{"compound": "gaseous SiF(CH3)3", "system": "10 Pa in 100 Pa of N2", "method": "unimolecular rate theory on PBE0-D3(BJ)", "remark": "the same calculation in ωB97M-V missed its lab check on main-group rates; faster routes may be missing", "log10 of the summed rate of all one-step unimolecular decomposition pathways in s⁻¹ at 100 °C": -32.8, "log10 of the summed rate of all one-step unimolecular decomposition pathways in s⁻¹ at 200 °C": -22.7, "log10 of the summed rate of all one-step unimolecular decomposition pathways in s⁻¹ at 300 °C": -15.9, "log10 of the summed rate of all one-step unimolecular decomposition pathways in s⁻¹ at 400 °C": -10.8, "temperature at which the total single-step unimolecular decomposition rate constant reaches 0.01 s⁻¹ [°C]": 685}
{"compound": "bare ruthenium(0001)", "system": "reaction Ru(tmm)(CO)3 → Ru(tmm)(CO)2* + CO* (Ru(tmm)(CO)3 = tricarbonyl(trimethylenemethane)ruthenium), slab cell with a surface area of 1.01 nm²", "method": "r²SCAN+rVV10", "remark": "an unconfirmed saddle", "Ru–C separation at the saddle point for the bond that breaks [angstrom]": 2.16, "lower limit of the transition-state imaginary frequency [cm⁻¹]": 38}
{"compound": "Al substituting for Hf in a stack of amorphous HfO₂ sandwiched between TiN(001) electrodes", "system": "distance to the outermost electrode plane 8.8 Å, interface 2, in am-HfO₂, coordination 6 O, sheet density 8.6×10¹³ cm⁻²", "method": "DFT-HSE06", "remark": "one site in one model; a hybrid's energy for a metal is a doubtful reference; not checked against measurements", "E_f at the electrode Fermi level, relative to fcc Al and hcp Hf [eV]": 1.08}
{"compound": "single Co adatom on unpassivated Ti-terminated TiN(111)", "method": "transition-state theory on rev-vdW-DF2", "remark": "the same calculation in r2SCAN+rVV10 missed its lab check on barriers; the program warned about an electronic state; functionals disagree on its spin", "Γ_hop per path in the easiest direction at 25 °C [s⁻¹]": 4.3e+09, "Γ_hop per path in the easiest direction at 100 °C [s⁻¹]": 1.5e+10, "Γ_hop per path in the easiest direction at 250 °C [s⁻¹]": 6.2e+10}
{"compound": "nitrogen vacancy near the interface of silicon (001) with Si₃N₄", "system": "distance to interface 2 = 3.3 Å, in a-Si₃N₄, Si coordination number 3", "method": "TASK", "remark": "one site in one model; one charge is only metastable; the same calculation in HSE06 missed its lab check", "0/-1 trap level above the silicon valence band edge [eV]": -0.31}
{"compound": "amorphous SiO2 with 4.1 Si-CH3 per nm²", "system": "band of the symmetric C-H stretch of CH3 bonded to Si (6 modes per cell), A_cell = 1.5 nm²", "method": "DFT-PBEsol", "remark": "one small patch, and a learned potential made the glass", "mean bond length ⟨r⟩ of the stretching bonds [angstrom]": 1.102}
{"compound": "decomposition of surface-bound Al(C₂H₅)₃F to surface-bound Al(C₂H₅)₂F and C₂H₅ on aluminum-terminated RuAl(100)", "method": "r²SCAN+rVV10//rev-vdW-DF2", "remark": "this method puts whole depositions too far uphill", "reaction energy at infinite separation of the adsorbed species [eV]": -0.46}
{"compound": "clean (110) surface of molybdenum", "system": "C atom (bonded to 3 H and Pt, and to Mo of the surface) of intact adsorbed Pt(MeCp)Me3, coverage 0.89 × 10¹⁴ cm⁻²", "method": "PBEsol ΔSCF on r²SCAN+rVV10 geometries", "remark": "not checked against measurements; partly dissociated, with a bond stretched by over 18%", "C 1s core-level shift with respect to C bound to 3 H and Pt in gaseous Pt(MeCp)Me3 after adding the adsorbate-free surface's work function [eV]": -0.83}
{"compound": "interstitial Pd inside the layer in free-standing monolayer 2H-WSe2", "method": "dielectric-dependent range-separated hybrid r²SCAN", "remark": "the same atoms are lower as another defect; a charge is only barely stable; such values missed their lab check", "(−/2−) charge transition level above the VBM [eV]": 1.97, "(−/2−) charge transition level below the CBM [eV]": 0.61, "(-1/-2) charge transition level relative to the vacuum level [eV]": -3.80}
{"compound": "2H-WS2 (P63/mmc) with As on 2.08% of the S sites (7.7×10²⁰ cm⁻³)", "system": "bulk layered crystal, periodic array of neutral dopants, at the undoped r2SCAN+rVV10 lattice, no spin-orbit coupling", "method": "LAK on r²SCAN+rVV10 geometries", "remark": "not checked against measurements", "EV − EF (undoped host with the same number of holes in jellium) [eV]": 0.437}
{"compound": "CO₂/RuSi(110) (CsCl-type, Ru/Si-terminated)", "method": "detailed balance with unit sticking on rev-vdW-DF2", "remark": "this method missed its lab check on binding energies", "lg(k_des/s⁻¹) at T = 200 °C": 12.4, "lg(k_des/s⁻¹) at T = 300 °C": 12.5, "lg(k_des/s⁻¹) at T = 400 °C": 12.6}
{"compound": "aqueous half-reaction [Co(C2H8N2)(H2O)4]³⁺ + e⁻ ⇌ [Co(C2H8N2)(H2O)4]²⁺", "system": "ligand, in any protonation state: ethylenediamine", "method": "r²SCAN-D4/SMD//B3LYP-D4 with no outer waters and a literature proton hydration energy", "remark": "the same calculation in ωB97M-V/SMD missed its lab check; the method's mean absolute error on like measurements is 0.26 V", "E°_red (vs. SHE) [V]": 1.05}
{"compound": "indium gallium zinc oxide", "space_group": "P2/m", "system": "silver-on-gallium substitution, cation-ordered structure, total magnetic moment 1 μB for q = +1 and 0 μB for q = 0", "method": "DFT-r2SCAN", "remark": "one charge would lose its carrier to a band; depends on the cell's size; such values missed their lab check", "effective phonon frequency ħΩ for charge state +1 in the +1/0 configuration coordinate diagram [meV]": 24, "structural relaxation energy of the q = 0 state from the atomic positions of the q = +1 state [eV]": 0.29, "HR factor, q = 0, starting at the q = +1 geometry": 4.8, "effective phonon frequency ħΩ for charge state 0 in the +1/0 configuration coordinate diagram [meV]": 30, "FWHM at 0 K of the luminescence from electron capture by a centre of charge +1 [eV]": 0.33}
{"compound": "single Ir atom adsorbed on clean InAs(110)", "method": "HSE06//r²SCAN+rVV10", "remark": "the same calculation in r2SCAN+rVV10 missed its lab check on barriers; the adatom is metastable, as it's lower once it enters or rearranges the surface; it may sink or react before it hops; it lies within the top layers, so is no ordinary adatom; probably depends on the cell's size", "lowest-barrier direction's hop activation energy [eV]": 0.562}
{"compound": "Ag substituting for Si at the (110) twin boundary in MnP-type NiSi", "system": "one solute atom per 0.68 nm²", "method": "DFT-PBEsol", "remark": "not checked against measurements; the fracture surfaces are metastable", "Rice-Wang embrittlement energy per solute atom, signed negative for embrittlers and positive for cohesion enhancers, solute at its lowest-energy site on either fracture surface [eV]": -0.93}
{"compound": "CHCHCHCHC* dissociation into CHCHCHC* and CH* on the Al/Ni-terminated NiAl(110) surface", "method": "r²SCAN+rVV10//rev-vdW-DF2", "remark": "not checked against measurements", "reaction energy at infinite separation of the adsorbed species [eV]": 0.46}
{"compound": "Sc_Al substitutional defect at the 180° DW on (101̄0) in wz-AlN", "system": "IDB* (zigzag), biaxial (0001) strain of +2%, defect charge state 0, areal density on the wall 1/(93 Å²)", "method": "r²SCAN+rVV10", "remark": "not checked against measurements", "Eb to the domain wall (positive if attractive) [eV]": 0.132, "magnitude of the defect energy difference between the two domains [eV]": 0.000}
{"compound": "H-covered 4H-SiC(0001)", "system": "reaction AlCH3(g) + H* → AlH(CH3)* (insertion in a surface bond) at a surface Si atom, 0.98 nm² cell", "method": "transition-state theory on ωB97M-V//r²SCAN+rVV10", "remark": "not checked against measurements", "log10 of the number of barrier crossings per second per free site from the gas at 1 Torr, 1100 °C": 0.6, "log10 of the number of barrier crossings per second per free site from the gas at 1 Torr, 1350 °C": 1.0, "log10 of the number of barrier crossings per second per free site from the gas at 1 Torr, 1600 °C": 1.3}
{"compound": "Cu on 1L 1T-PtSe₂ (one adsorbed atom)", "method": "DFT-PBEsol", "remark": "the same calculation in r2SCAN+rVV10 missed its lab check on metal adatoms", "adsorption energy relative to the free atom (negative = bound) [eV]": -2.160}
{"compound": "otherwise H-covered Ge(110)", "system": "reaction BH3(g) → BH2* + H* (dissociative adsorption) at two bonded surface atoms (bare Ge and bare Ge), 1.36 nm² cell", "method": "RPBE//r²SCAN+rVV10", "remark": "r2SCAN+rVV10 missed its lab check on barriers", "forward barrier from the beginning of the reaction path [eV]": 0.30, "transition-state energy relative to the separated reactants [eV]": -0.37, "energy barrier of the reverse step [eV]": 0.33}
{"compound": "Si₂₇C₁₈O₄₅H₅₄ model of porous organosilicate glass (SiCOH) with two methyls for every three silicon atoms", "system": "reaction Si-O + H2 → Si-H + H-O of one molecule with one Si-O bond, at one 1.64 Å bond picked for a low transition state and for a low product, with the attacked Si bonded to 3 O and 1 C, and the leaving O to 2 Si at an angle of 128° to the bond, before the molecule comes", "method": "r²SCAN+rVV10", "remark": "the glass is a bond-switching model", "atoms-in-molecules (AIM) charge on the Si undergoing attack [e]": 3.14, "net Bader charge on the departing O [e]": -1.64}
{"compound": "β-gallium sesquioxide", "space_group": "C2/m", "system": "carbon-on-oxygen substitution, O site surrounded by 3 Ga atoms averaging 1.87 Å away, m_tot(q = 0) = 0 μB, m_tot(q = -1) = 1 μB", "method": "HISS", "remark": "one vibration describes it poorly; such barriers missed their lab check, and real ones can be far lower", "classical barrier to electron trapping by the defect in charge state 0, from configuration-coordinate curves [eV]": 0.48}
{"compound": "In-Ga-Zn oxide (amorphous, 2:1:3 metal atomic ratio)", "system": "O atom (bonded to 2 In and 1 Ga; to 1 In, 1 Ga and 1 Zn without the defect; 1.53 Å from the defect) at interstitial H (charge -1; as a hydroxyl; nearest metals Zn at 2.4 Å, Ga at 2.5 Å, In at 2.7 Å, In at 2.7 Å and In at 2.7 Å)", "method": "LAK on r²SCAN geometries", "remark": "such values missed their lab check; a learned potential made the glass; metals trap two of the electrons, and in HSE06 such forms are almost never as stable as charge +1; includes a lasting rearrangement of the glass", "¹⁷O C_Q [MHz]": 3.57}
{"compound": "hydroxylated monoclinic ZrO2(001), with 7.5 bridging OH per nm²", "system": "surface O atom (bonded to H and 2 Zr; donating an H bond to O; 0.7 Å below the surface's top heavy atom; one of 4 alike)", "method": "r²SCAN+rVV10", "bond length d(O-H) [angstrom]": 0.97, "shortest O–Zr bond length [angstrom]": 2.17, "O-Zr bond length (max) [angstrom]": 2.20, "H···O distance of the donated hydrogen bond [angstrom]": 2.07}
{"compound": "O at the coincidence interface of Ir(111) with O-terminated α-quartz SiO2(0001)", "system": "most stable solute position, Γ = 1/0.83 atoms/nm², 13:4 interface supercell, twisted by 13.9°, SiO₂ lattice strained -0.4% and -0.4%", "method": "DFT-r2SCAN", "remark": "an idealized interface, with no sites tried inside the SiO2; the partner has distorted", "nearest Ir neighbour distance from the O solute [angstrom]": 1.95, "d_min(O-O) at the solute [angstrom]": 2.54, "net atomic charge of the O solute (Bader) [e]": -0.86, "Voronoi polyhedral volume of the O solute atom [Å³]": 11.9}
{"compound": "interstitial H at the coincidence interface of B20 CoSi(001) with Ti(0001)", "system": "solute coverage 1 atom per 1.15 nm², 6:15 coincidence cell, 0° rotation, Ti strained 3.4% and -0.5%", "method": "DFT-r2SCAN", "remark": "not checked against measurements; an idealized interface, with no sites tried inside the Ti; the partner has distorted; the host has moments that may be an artifact; the interface was relaxed in a higher electronic state; the conductor would break within itself first", "E_seg,FS (interstitial site in bulk CoSi, solute on the CoSi fracture surface, negative if favourable) [eV]": -1.29}
{"compound": "α-aluminum(III) oxide", "system": "magnesium–vacancy complex (Mg_Al–V_Al), charge -1, spin 1/2, about C1 symmetry, nucleus: O with 3 Al at 1.82 to 1.94 Å and 1 Mg at 1.94 Å, 2.69 Å from the atom with the most spin", "method": "r²SCAN on HSE06 geometries", "remark": "the ground state is unsure", "¹⁷O quadrupolar coupling constant CQ [MHz]": 2.15, "atomic spin population (Voronoi partitioning) [electrons]": 0.022}
{"compound": "gaseous Ta(NMe2)3⁺", "system": "doublet, cation of: tris(dimethylamido)tantalum", "method": "ωB97X-D3(BJ)", "Ta–N interatomic distance (central atom to ligand) [angstrom]": 1.927, "θ_N-Ta-N [degrees]": 119}
{"compound": "bare tungsten(110)", "system": "reaction HfCpCl3 → Hf(C5H5)Cl2* + Cl* (HfCpCl3 = trichloro(cyclopentadienyl)hafnium) at a full inhibitor layer of butanethiol (bound by BuSH → C4H9* + S* + ½ H2; 2.7 per nm²), at a gas pressure of 10 Pa, in a 1.48 nm² simulation cell", "method": "transition-state theory on optB88-vdW//r²SCAN+rVV10", "remark": "not checked against measurements; no saddle was found; the inhibitors move aside, over an unknown barrier; the product can fall back, so it assumes a further step that takes 1 s; the products lie above the transition state; with estimated vibrations", "log10(r_net / s⁻¹) per site at 150 °C, competing reactions neglected": -14.5, "log10(r_net / s⁻¹) per site at 250 °C, competing reactions neglected": -14.6, "log10(r_net / s⁻¹) per site at 350 °C, competing reactions neglected": -14.6}
{"compound": "AlCl₃ adsorbate on the aluminum-terminated (001) face of θ-CuAl₂", "method": "rev-vdW-DF2", "remark": "this method missed its lab check", "adsorption energy (negative values indicate binding) [eV]": -1.83, "E_form (ref. Al(s), HCl(g), H₂(g)) [eV]": -4.83}
{"compound": "a single Ir adatom at a B step (with a triangular microfacet), with Mg in every second site of its edge, of Ir(111)", "method": "transition-state theory on RPBE with r²SCAN+rVV10's prefactor", "remark": "the same calculation in r2SCAN+rVV10 missed its lab check on barriers; the adatom is metastable, as it's lower once it enters or rearranges the surface; the added element's arrangement is assumed", "hopping rate per path for step descent at 25 °C [s⁻¹]": 3.7e-06, "hopping rate per path for step descent at 100 °C [s⁻¹]": 0.014, "hopping rate per path for step descent at 250 °C [s⁻¹]": 170, "hopping rate per path for step descent at 400 °C [s⁻¹]": 32000}
{"compound": "initially clean InP(110) after adsorption of 16.3 H atoms per nm²", "system": "removal of one surface atom as InH3(g), A = 1.47 nm² per surface cell", "method": "HSE06//r²SCAN+rVV10", "remark": "not checked against measurements; a rebuilt layer, which a real surface needn't reach; an upper bound", "lowest removal energy found among the sites, with any ligands supplied by the surface [eV]": 2.92}